Ca₂MgN₂ in C2/m, using the Ca₂MnN₂ cell parameters by MACE-MPA-0 (machine-learned potential) (remark: without LO-TO splitting) → top optical phonon 700 cm⁻¹
Sc₃Rh₃Ge₂Si in P-62m by MACE-MPA-0 (machine-learned potential) (remark: without LO-TO splitting) → top optical phonon 364 cm⁻¹
Ga₂AlN₂As in Cm, using the Ga₂AlN₂P cell parameters by DFT-PBEsol (remark: without LO-TO splitting) → top optical phonon 674 cm⁻¹
HgMnPd in P4/nmm by SevenNet-l3i5 (machine-learned potential) (remark: not the ground state; doubtful: it relaxed to a cell whose proportions differ from the given one's by over 8%; without LO-TO splitting) → top optical phonon 314 cm⁻¹
Ti₂VMoN₂ in Imm2 by DFT (r2SCAN) (remark: without LO-TO splitting) → top optical phonon 661 cm⁻¹
Rh₃As₂ in P-3m1 by DFT-PBEsol (remark: without LO-TO splitting) → top optical phonon 249 cm⁻¹
Cr3N in P-6m2 by PET-OMat-S (machine-learned potential) (remark: without LO-TO splitting) → top optical phonon 558 cm⁻¹
NbTaMo4 in Cmmm, +4.5% shear strain between [100] and [001] by DFT (r2SCAN) (remark: without LO-TO splitting) → top optical phonon 272 cm⁻¹
Rb₂CdF₂Cl₂ in I4/mmm by DFT-PBEsol (remark: without LO-TO splitting) → top optical phonon 311 cm⁻¹
Mg₃Rh₂PtIn₃ in P-62m by PET-OMat-S (machine-learned potential) (remark: without LO-TO splitting) → top optical phonon 297 cm⁻¹
VMoS4 in Amm2 by r2SCAN+D3(BJ) (remark: without LO-TO splitting) → top optical phonon 422 cm⁻¹
BeMg₃S₄ in I-42m by PET-OMAD-S (machine-learned potential) (remark: without LO-TO splitting) → top optical phonon 495 cm⁻¹
LaAlSeS in Pm, (001) biaxial strain, ε = +0.8% by PET-OMAD-S (machine-learned potential) (remark: without LO-TO splitting) → top optical phonon 290 cm⁻¹
PtSe₂ in R-3m by rev-vdW-DF2 (remark: without LO-TO splitting) → top optical phonon 224 cm⁻¹
SrHfO₃ in C2/m by DFT (r2SCAN) (remark: without LO-TO splitting) → top optical phonon 661 cm⁻¹
TiTa₂Nb₃ in P4/mmm, -3% axial strain in the [110] direction by hybrid DFT (HSE06) (remark: without LO-TO splitting) → top optical phonon 212 cm⁻¹